Crystal	Space group	Case	Functional	Remark	Result	experiment
tetragonal Ca1 H1 O2 V1	P4/mmm, tetragonal	-	DFT (r2SCAN)	-	magnetic moment 0.00 μB per atom	-
orthorhombic AgCuAu2Sn2 intermetallic	Immm, orthorhombic	-1% uniaxial strain along [100]	DFT (r2SCAN)	-	volume 19.2 Å³ per atom	-
trigonal O2 Sb1 Ti3	P-3m1, trigonal	at 3 GPa	HISS	-	volume 12.3 Å³ per atom	-
V3IrRh	I4mm	-	optPBE-vdW	doubtful: it includes the strain energy of another functional's geometry	energy relative to the Cmmm order 2.702 meV/atom	-
monoclinic lead oxide Pb2O3	P21/c, monoclinic	-	DFT (PBEsol)	-	formation energy -1.05 eV per atom	formation enthalpy -491.7 kJ/mol (298 K)
tetragonal hafnium germanide Hf2Ge	I4/mcm, tetragonal	+1.5% uniaxial strain along [110]	DFT (PBEsol)	-	volume 18.9 Å³ per atom	-
hexagonal FeGe	-	-	DFT (r2SCAN)	-	density of states within about 0.2 eV of the Fermi level 0.522 states/eV per atom; spin polarisation near the Fermi level 2.56 %; shear modulus (Hill average) 69.11 GPa; Young's modulus (Hill average) 172.2 GPa; elastic constant C11 239.6 GPa; elastic constant C12 86.94 GPa	-
trigonal Al2 As3 In4 P3	P3m1, trigonal	-	PET-OMAD-S (machine-learned potential)	without LO-TO splitting	highest zone-center phonon 431 cm⁻¹	-
trigonal Mg4 S1 Te3	P3m1, trigonal	-	GAM	-	bulk modulus 34 GPa	-
Fe2Co2Ni5	C2/m	-	MEAM (force field)	-	volume 11.2 Å³ per atom	-
monoclinic Al4 O8 Si1	C2/m, monoclinic	-	HSE06+BSE	-	binding energy of the lowest direct exciton 0.656 eV; refractive index at 589 nm with excitons 1.738	Al4 O8 Si1 (2:1 mullite, Pbam): refractive index 1.66 (approximate average index)
InBiS2	R-3m	-	DFT (LDA)	-	density of states within about 0.2 eV of the Fermi level 0.144 states/eV per atom	-
monoclinic Ca1 O6 Pd1 Se2	C2/c, monoclinic	-	hybrid DFT (HSE06)	doubtful	electron effective mass 2.88 electron masses	-
trigonal magnesium tin fluoride MgSnF6	P-31c, trigonal	-	DFT (r2SCAN)	-	median energy of the optical transitions 14.64 eV	-
LiNbO3-type LiTaO3	-	+3.38% shear strain between [0001] and [11-20]	hybrid DFT (HSE06)	-	electron effective mass 0.84 electron masses	-
cubic rubidium palladium hydride Rb2PdH6	Fm-3m, cubic	+0.5% biaxial strain in the (001) plane	DFT (r2SCAN)	-	volume 17.3 Å³ per atom	-
La2SiO5	C2/c	+3% biaxial strain in the (001) plane	DFT (r2SCAN)	-	volume 16.8 Å³ per atom	-
tetragonal SrCu intermetallic	I4/mmm, tetragonal	-	DFT (PBEsol)	-	density of states within about 0.2 eV of the Fermi level 0.450 states/eV per atom; energy relative to the P63/mmc structure 109.9 meV/atom	-
hexagonal strontium oxide SrO	P63/mmc, hexagonal	-1% biaxial strain in the (11-20) plane	hybrid DFT (HSE06)	-	lattice constant a 3.532 Å; lattice constant c 6.145 Å; density 5.142 g/cm³; mean distance to the nearest neighbour 2.547 Å; shortest distance from Sr to its first shell of neighbours 2.547 Å; longest distance from Sr to its first shell of neighbours 2.566 Å	unstrained SrO (rock-salt, Fm-3m): density 5.1 g/cm³
CrNi2Al	P4/mmm	-	DFT (PBEsol)	-	density of states within about 0.4 eV of the Fermi level 0.957 states/eV per atom; spin polarisation near the Fermi level 10.41 %; largest spin moment on one atom 2.256 μB; energy relative to the Fm-3m order 48.39 meV/atom	-
Cu2AlInO4	R-3m	-	DFT (r2SCAN)	-	formation energy -1.70 eV per atom	-
C2H6Zn	P21/c	-	HSE12	doubtful	electron effective mass 1.30 electron masses	-
trigonal niobium molybdenum selenide NbMoSe4	P-3m1, trigonal	+0.75% uniaxial strain along [11-20]	HSE06+D3(BJ)	-	density of states within about 0.4 eV of the Fermi level 0.297 states/eV per atom	-
monoclinic chromium silicide CrSi	P21/c, monoclinic	-	DFT (r2SCAN)	-	density of states within about 0.2 eV of the Fermi level 0.629 states/eV per atom	-